Simulation summary

Q: What does HSE06 hybrid DFT give for AuCu3 (space group P63/mmc)?
A: The near-Fermi-level density of states (DOS, window half-width ≈ 0.2 eV) is 0.248 states/eV per atom.

Task: estimate the BLYP result for GaNi<sub>2</sub>Pd (space group P4/mmm, no. 123) (in the PdNi<sub>2</sub>Al lattice).
Answer: near-Fermi-level density of states (DOS, window half-width ≈ 0.2 eV) 0.925 states/eV per atom, mean Fermi speed 2.428 10⁵ m/s, spin polarisation in the vicinity of the Fermi level -53.78 % and maximum site-projected spin moment 0.352 μ_B